PBE0 gives AlLiF4 (space group Cccm, no. 66) a calculated electronic band gap of 10.58 eV.